First-principles data

otherwise adsorbate-free Ge(001)-(2×1), reaction GeH2* → GeH* + H* (decomposition of an adsorbed fragment; the group's H moves to a surface Ge atom that is two bonds from its site) bridging the two atoms of one dimer (Ge and Ge), surface cell area 2.56 nm²; r2SCAN+rVV10 (remark: this method missed its lab check on barriers); activation barrier: 0.98 eV; reverse barrier: 1.10 eV